Simulation summary

Task: estimate the r²SCAN+rVV10 result for Fe_4 on ML 1T-HfS2 (most stable isomer lying flat on the surface).
Answer: shortest Fe-Fe internuclear distance in the cluster 2.33 Å, minimum distance to surface S atoms 2.18 Å, Q_Bader of the cluster 1.60 e, μ_spin(cluster), Hirshfeld 9.4 μ_B and E_adh, frozen free-cluster reference (positive = bound) 7.98 eV